Simulation summary

DFT-PBEsol gives Hg3PI3 (Pm, #6) a lowest zone-center optical phonon frequency (negative if imaginary) of 17.69 cm⁻¹.